amorphous HfO2 with 6.7 OH per nm², reaction HfCl4 → HfCl3* + Cl* at a full inhibitor layer of trimethoxy(phenyl)silane (bound by SiPh(OMe)3 + H* → SiC8H11O2* + CH4O; 2.5 per nm²), 1.19 nm² cell, gas at 10 Pa by transition-state theory on ωB97M-V//r2SCAN+rVV10 (remark: not checked against measurements; an unconfirmed saddle; one patch of a glass that a learned potential made; with estimated vibrations) => lg(k/s⁻¹) for the reaction starting from the adsorbed state, 250 °C -6.0
a-SiO2 slab with 4.1 surface OH per nm², reaction Ru(chd)(CO)3 → Ru(chd)(CO)2* + CO (Ru(chd)(CO)3 = tricarbonyl(1,3-cyclohexadiene)ruthenium) at a full inhibitor layer of bis(dimethylamino)dimethylsilane (bound by SiMe2(NMe2)2 + H* → SiC4H12N* + C2H7N; 2.1 per nm²), 1.45 nm² cell, gas at 10 Pa by transition-state theory on optB88-vdW//r2SCAN+rVV10 (remark: not checked against measurements; one patch of a glass that a learned potential made; the slab has a lower form; with estimated vibrations) => lg(k/s⁻¹) for the reaction starting from the adsorbed state, 250 °C -7.7
bare Ru(0001) surface, reaction MoO2Cl2 → MoO2Cl* + Cl* at a full inhibitor layer of bis(dimethylamino)dimethylsilane (bound by SiMe2(NMe2)2 → SiC6H17N2* + ½ H2; 1.9 per nm²), 1.57 nm² cell, gas at 10 Pa by transition-state theory on optB88-vdW//r2SCAN+rVV10 (remark: not checked against measurements; from a constrained structure, not a true saddle; the adsorbed precursor is ionized, so this holds only at about one per cell; the inhibitors move aside, over an unknown barrier; the top may be a constrained point on the way into the layer; with estimated vibrations) => lg(k/s⁻¹) for the reaction starting from the adsorbed state, 400 °C 9.4
a-Al2O3 slab with 7.2 surface OH per nm², reaction AlMe3 → AlMe2* + Me* (AlMe3 = trimethylaluminium) at a full inhibitor layer of (dimethylamino)trimethylsilane (bound by SiMe3(NMe2) + H* → SiC3H9* + C2H7N; 2.7 per nm²), less one molecule per cell,, 1.11 nm² cell, gas at 10 Pa by transition-state theory on ωB97M-V//r2SCAN+rVV10 (remark: not checked against measurements; from a constrained structure, not a true saddle; one patch of a glass that a learned potential made; the slab has a lower form; with estimated vibrations) => lg(k/s⁻¹) for the reaction starting from the adsorbed state, 250 °C -7.6